formula; space group; case; theory; remark; result; lab value
CaHBr2; P-1; -; DD-PBE0; -; "calculated max. energy gap near EF 8.739 eV; calculated energy gap between occupied and unoccupied states 8.739 eV"; -
CdKCl3; Imma; substitutional O impurity at the Cl site (4-fold site), site fraction 1/18; DFT-PBEsol; -; energy of substitution 2.22 eV; -
Bi2LiK2RbCs2; R3m; -; MACE-MPA-0 (machine-learned potential); -; "Hill shear modulus 5.45 GPa; polycrystalline Young's modulus (Hill) 14.22 GPa; highest Γ-point phonon frequency of the simulation cell 403.0 cm⁻¹; E_mix (ref. Rb3K2LiBi2 and Cs3K2LiBi2, both R-3m) -2.007 meV per atom; Poisson's ratio νH in the Hill approximation 0.303; polycrystalline longitudinal sound velocity 2.184 km/s"; -
Hf6Al2N; Fm-3m; neutral H interstitial, 36-atom cell; DFT-r2SCAN; -; largest host-atom relaxation distance 0.114 Å; -
Al4Ni3Pt; I4/mmm; -; HSE12; -; density of states within about 0.4 eV of the Fermi energy 0.271 states/eV per atom; -
CoRu3Sc4; I4/mmm; neutral C in an interstitial position, 32 atoms per supercell, pure elements as reference; r2SCAN+rVV10+SOC; doubtful: it includes the strain energy of another functional's geometry; formation energy E_f -0.20 eV; -
Ga4Zn2ZrHf; I4/mmm; -; PET-OMat-S (machine-learned potential); -; "Hill shear modulus 54.17 GPa; polycrystalline Young's modulus (Hill) 137.5 GPa; highest Γ-point phonon frequency of the simulation cell 245.4 cm⁻¹; E_mix (ref. ZrZnGa2 and HfZnGa2, both P4/mmm) 0.479 meV per atom; Poisson's ratio νH in the Hill approximation 0.269; polycrystalline longitudinal sound velocity 4.523 km/s"; -
CrGe2F6; P-1; -; DFT-HSE06; -; calculated VBM–CBM gap 3.34 eV; -
Ga8As3Sb5; Amm2; neutral Ga-on-As antisite (site 2 of 2), 32-atom cell, from the pure elements; r2SCAN+D3(BJ); -; formation energy E_f 1.73 eV; -
VMg4O5; I4/m; -; DFT-r2SCAN; "not the ground state; doubtful"; reciprocal of the direction-averaged inverse hole effective mass 2.736 m_0; -
double perovskite ZnUBa2O6; -; substitutional Os impurity at the U site, site fraction 1/4; DFT-HSE06; -; "calculated energy gap between occupied and unoccupied states 1.411 eV; net spin magnetisation per cell 2 μ_B; max. atomic spin moment ms 1.364 μ_B"; -
Sc3Ir3Ge2Si; P31m; Cu substituting for Ir, 1 in 9; r2SCAN+SOC; -; density of states within about 0.4 eV of the Fermi energy 0.358 states/eV per atom; -
Au3Pd9La6Si2Sb10; C222; pair in the close arrangement; PET-OMAD-S (machine-learned potential); -; pair interaction energy E_int (negative values indicate attraction) -0.325 eV; -
In8PAs6Sb; Fmm2; neutral Sb antisite on the As site (site 2 of 2), 32 atoms per supercell, pure elements as reference; DFT-PBEsol; -; formation energy E_f 0.39 eV; -
L12 Pd3Fe; -; -; DFT (LDA); -; "density of states within about 0.4 eV of the Fermi energy 1.173 states/eV per atom; spin polarization P close to the Fermi level -51.91 %; max. atomic spin moment ms 3.177 μ_B"; ordered moment = 3.1 μB (ordered, for Fe)
In2Mg2Sr2Ba; R-3m; (11-20) surface, 13.0 Å thick film; AM05; doubtful: it includes the strain energy of another functional's geometry; surface energy σ 0.72 J/m²; -
Ga4Al4Ti4CdLi3; Fmm2; -; DFT-PBEsol; -; V/N 15.3 Å³ per atom; -
Y3La5S8; R-3m; neutral Y vacancy, 32 atoms per supercell, pure elements as reference; DFT (LDA); doubtful: it includes the strain energy of another functional's geometry; formation energy E_f 2.66 eV; -
IrYGe; Pnma; -; r2SCAN+SOC; doubtful: it includes the strain energy of another functional's geometry; ΔHf -1.02 eV/atom; -
CsScCdBr6; P312; (11-20) surface, 14.0 Å film; HISS; -; ionisation energy 8.13 eV; -
In2Cs2As2O; C2/m; (010) surface, 4.3 Å thick film; HSEsol; -; calculated min. direct gap 1.376 eV; -
ZrPt2S2Se4; P3m1; As substituting for S (next to 3 Pt), 12.5% As; r2SCAN+D3(BJ); -; density of states within about 0.4 eV of the Fermi energy 0.137 states/eV per atom; -
ScGa3Al2N6; R3; -; DFT-r2SCAN; -; "a-axis lattice constant 5.591 Å; cell length c 15.25 Å"; -
Bi2ZnSc6; P-62m; (10-10) surface, 13.5 Å thick film; DFT-HSE06; doubtful: it includes the strain energy of another functional's geometry; surface energy σ 1.06 J/m²; -
Al3B5N5P3; Cm; sheet, 2 layers; HSEsol; doubtful: the cell may not be fully relaxed; conduction band minimum below the vacuum level 3.95 eV; -
Ga3Ni4Hf; P4/mmm; -; DFT-r2SCAN; -; "a-axis lattice constant 4.163 Å; ρ_calc 10.05 g/cm3; mean distance to the closest neighbouring atom 2.529 Å; mean interatomic distance between nickel and its 14 nearest neighbouring atoms 2.726 Å"; -
Ca2HfPbO6; P21/c; -; MACE-MPA-0 (machine-learned potential); without LO-TO splitting; highest Γ-point phonon frequency 701 cm⁻¹; -
Ba8Bi5Se; I-4; neutral Bi vacancy (site 1 of 2), 28-atom cell; DFT-PBEsol; -; density of states within about 0.4 eV of the Fermi energy 0.148 states/eV per atom; -
ZnTe; Pmmn; Cd substituting for Zn (site 1 of 2), 1 in 12; DFT-HSE06; -; "calculated max. energy gap near EF 2.134 eV; calculated energy gap between occupied and unoccupied states 2.134 eV"; undoped ZnTe (F-43m): band gap = 2.26 eV (298 K)
Ni4Si; I4/m; substitutional Zn impurity at the Ni site, 6.25% Zn-doped; DFT-r2SCAN; -; "cell length c 3.556 Å; average of the 12 shortest interatomic distances from the doping site 2.491 Å; per-atom volume change ΔV/V0 1.440 %"; -
stannite SnCdCu2Se4; I-42m; substitutional Ta impurity at the Sn site, site fraction 1/4; PET-OMat-S (machine-learned potential); -; energy of substitution 0.03 eV; -
Sn2Sr6O; P-3m1; -; MS-PBEl; doubtful: the average over energy may be far from the value at the Fermi level itself, and can even change the other way; density of states within about 0.4 eV of the Fermi energy 0.225 states/eV per atom; -